CdS (cadmium(II) sulfide) in F-43m, fully relaxed (111)[11-2] shear deformation | r2SCAN meta-GGA | d(Cd–S) of the most stretched bond at shear strain γ = 0% 2.544 Å | d(Cd–S) of the most stretched bond at shear strain γ = 1.4% 2.545 Å | d(Cd–S) of the most stretched bond at shear strain γ = 3.5% 2.545 Å | d(Cd–S) of the most stretched bond at shear strain γ = 7% 2.547 Å | d(Cd–S) of the most stretched bond at shear strain γ = 10.5% 2.550 Å | d(Cd–S) of the most stretched bond at shear strain γ = 14% 2.552 Å